Computed values

[r2SCAN ΔSCF on r2SCAN+rVV10 geometries] fully oxygen-covered TiN(111), with the O adatoms extending the N sublattice and a third of them carrying H, N atom (in H5N2, which has no bond to the surface; bonded to 2 H and N; donating an H bond to O) of reacted N2H4 (turned into H5N2 (with H from the slab, with no bond to the surface)), surface coverage 1.08 nm⁻² (remark: its lab check passed, but had no case like this; an idealized termination; other products may be lower; the hole is probably overscreened in this small cell; a charge-transfer final state, so the main line may lie higher): N 1s binding energy (referenced to the Fermi level, calibrated to one measured line) = 401.52 eV, binding energy offset of the nitrogen 1s photoemission peak from the substrate's own peak = 4.30 eV, N 1s final-state shift vs. the substrate line = 2.59 eV
[PBEsol ΔSCF on r2SCAN+rVV10 geometries] amorphous InGaZnO4 with 6.9 OH per nm², N atom (bonded to 3 Si; accepting an H bond from O) of intact adsorbed trisilylamine, coverage 0.86 per nm² (remark: its lab check passed, but had no case like this; one small patch, and a learned potential made the glass; the surface is metastable, as it has a lower form; at best metastable, as a reacted form is lower): N 1s BE (vs. E_vac of the adsorbate-free surface, one-point calibration to experiment) = 402.28 eV
[PBEsol ΔSCF on r2SCAN+rVV10 geometries] α-cristobalite SiO2(101) surface with 4.9 single silanol groups per nm², N atom (in Cl3H2MoN; bonded to 2 H and Mo) of the adsorbed product of the step O-MoCl4* + NH3 → O-MoCl3(NH2)* + HCl (earlier: MoCl5 binds at O-H and loses Cl as HCl), surface coverage 0.61 nm⁻² (remark: its lab check passed, but had no case like this; the product may have lower forms): N 1s BE (vs. E_vac of the adsorbate-free surface, one-point calibration to experiment) = 404.44 eV
[RPBE ΔSCF on r2SCAN+rVV10 geometries] adsorbate-free cubic-phase TaN(100) with structural distortion, surface N atom (bonded to 4 Ta, and to Si of the adsorbate; 0.3 Å above the adsorbate-free surface's top heavy atom) beside reacted SiHMe3 (split into C3H9Si (on N) and H (on Ta)), surface coverage 0.65 nm⁻² (remark: its lab check passed, but had no case like this; the thin slab distorts; the surface is metastable, as it has a lower form; the slab is probably too thin, so it may be 0.4 eV off; other products may be lower): N 1s binding energy (referenced to the Fermi level, calibrated to one measured line) = 398.14 eV, binding energy offset of the nitrogen 1s photoemission peak from the substrate's own peak = -0.31 eV
[r2SCAN ΔSCF on r2SCAN+rVV10 geometries] Mo(110), with half a layer of O in threefold hollows (2×1), N atom (bonded to 2 C and Si, and to Mo of the surface; one of 2 alike) of intact adsorbed SiMe2(NMe2)2, coverage 0.89 per nm² (remark: its lab check passed, but had no case like this): N 1s binding energy (referenced to the Fermi level, calibrated to one measured line) = 398.61 eV
[RPBE ΔSCF on r2SCAN+rVV10 geometries] gaseous bis(diethylamino)silane (SiH2(NEt2)2), N atom (bonded to 2 C and Si; one of 2 alike), isolated molecule: EB(N 1s) (E_vac = 0, calibrated to one experimental line) = 403.47 eV, N 1s binding energy shift relative to N bonded to 3 H in gas-phase NH3 = -2.05 eV
[PBEsol ΔSCF on r2SCAN+rVV10 geometries] β-Si3N4(0001) slab terminated by 6.0 NH2 and 6.0 NH per square nanometer of surface, N atom (in Cl3H2NTa; bonded to 2 H and Ta) of the adsorbed product of the step N-TaCl4* + NH3 → N-TaCl3(NH2)* + HCl (earlier: TaCl5 binds at N-H and loses Cl as HCl), surface coverage 0.67 nm⁻² (remark: its lab check passed, but had no case like this; the product may have lower forms): N 1s BE (vs. E_vac of the adsorbate-free surface, one-point calibration to experiment) = 401.57 eV, binding energy offset of the nitrogen 1s photoemission peak from the substrate's own peak = 1.02 eV
[PBEsol ΔSCF on r2SCAN+rVV10 geometries] amorphous HfO2 with 6.7 OH per nm², N atom (bonded to H, C and N) of intact adsorbed 1,2,4-triazole, coverage 0.84 per nm² (remark: its lab check passed, but had no case like this; one small patch, and a learned potential made the glass): N 1s BE (vs. E_vac of the adsorbate-free surface, one-point calibration to experiment) = 406.36 eV
[RPBE ΔSCF on r2SCAN+rVV10 geometries] O-precovered Ru(0001) (0.25 ML, hcp sites, 2×2), N atom (bonded to H, C and N) of intact adsorbed benzotriazole, surface coverage 0.99 nm⁻² (remark: its lab check passed, but had no case like this): N 1s binding energy (referenced to the Fermi level, calibrated to one measured line) = 400.48 eV
[r2SCAN ΔSCF on r2SCAN+rVV10 geometries] AlN(10-10) with coadsorbed NH2 and H, one on each first-layer Al and N atom, respectively, surface N atom (bonded to 3 Al, and to Al of the adsorbate; 1.7 Å below the adsorbate-free surface's top heavy atom) beside the adsorbed product of the step N-AlMeCl* + NH3 → N-AlCl(NH2)* + CH4 (earlier: AlMe2Cl monomer binds at N-H and loses Me as CH4), surface coverage 1.08 nm⁻² (remark: its lab check passed, but had no case like this; the product may have lower forms): N 1s BE (vs. E_vac of the adsorbate-free surface, one-point calibration to experiment) = 401.10 eV, binding energy offset of the nitrogen 1s photoemission peak from the substrate's own peak = 0.23 eV, N 1s BE shift from the substrate line (initial-state part only) = 0.11 eV, N 1s final-state shift vs. the substrate line = 0.12 eV
[r2SCAN ΔSCF on r2SCAN+rVV10 geometries] dimerized (100) surface of Si0.5Ge0.5 with (2×1) periodicity and one hydrogen atom adsorbed on each dimer atom, N atom (in C6H18HfN3; bonded to 2 C and Hf; one of 3 alike) of the adsorbed product of the step Si-H* + Hf(NMe2)4 → Si-Hf(NMe2)3* + HNMe2, surface coverage 0.82 nm⁻² (remark: its lab check passed, but had no case like this; one random arrangement of the alloy; the product may have lower forms): N 1s BE (vs. E_vac of the adsorbate-free surface, one-point calibration to experiment) = 402.84 eV
[PBEsol ΔSCF on r2SCAN+rVV10 geometries] gaseous pyridine, N atom (bonded to 2 C), isolated molecule: EB(N 1s) (E_vac = 0, calibrated to one experimental line) = 404.68 eV, N 1s binding energy shift relative to N bonded to 3 H in gas-phase NH3 = -0.84 eV
[PBEsol ΔSCF on r2SCAN+rVV10 geometries] bare W(110), N atom (in C2H6N; bonded to 2 C, and to 2 W of the surface) of the adsorbed product of the step SiMe3* → SiMe2* + Me* (earlier: SiMe3(NMe2) dissociates at its bond to NMe2), coverage 0.88 per nm² (remark: its lab check passed, but had no case like this; the product may have lower forms): N 1s binding energy (referenced to the Fermi level, calibrated to one measured line) = 398.82 eV
[r2SCAN ΔSCF on r2SCAN+rVV10 geometries] clean CoSi2(111) with the surface stacking sequence Si/Co/Si, N atom (bonded to 2 C and Hf, and to Si of the surface; one of 3 alike) of intact adsorbed Hf(NEtMe)4, surface coverage 0.91 nm⁻² (remark: its lab check passed, but had no case like this): N 1s binding energy (referenced to the Fermi level, calibrated to one measured line) = 398.85 eV
[r2SCAN ΔSCF] TiN(001)/m-HfO2(010)/TiN(001) stack, N atom (bonded to 6 Ti at 2.10 to 2.12 Å; 4.2 Å into the electrode from the electrode's outer plane) in a stack (remark: atoms' shifts narrowly missed their lab check; one small model of the interface; the stack has a lower, rebuilt form): N 1s binding energy relative to the Fermi level, calibrated to one measured line = 397.03 eV, shift in N 1s binding energy from its average over the electrode's interior nitrogen atoms = 0.00 eV
[r2SCAN ΔSCF on r2SCAN+rVV10 geometries] bare Si(100), with buckled dimers (p(2×2)), N atom (in C9H17HfN2; bonded to 2 C and Hf) of the adsorbed product of the step HfCp(NMe2)3 → Hf(C5H5)(NMe2)2* + NMe2*, coverage 0.85 per nm² (remark: its lab check passed, but had no case like this; the product may have lower forms): N 1s BE (vs. E_vac of the adsorbate-free surface, one-point calibration to experiment) = 403.49 eV